Formula; Symmetry; Method; Theoretical band-gap energy [eV]
orthorhombic Cs2CoAsI; Ima2; DFT (LDA); 0.00